formula & space group & case & method & ionisation energy [eV] \\
\hline
rock salt SSr(110) slab & - & 8.5 Å film & PBEsol & 4.21 \\
zinc blende CTi(110) slab & - & 6.7 Å film & LDA & 4.04 \\
GaAl4PAs4 & R3m & (11-20) surface, 8.0 Å film & PBEsol0 & 6.19 \\
K2S3 & Cmc21 & (100) surface, 14.3 Å film & PBE0@PBE & 5.80 \\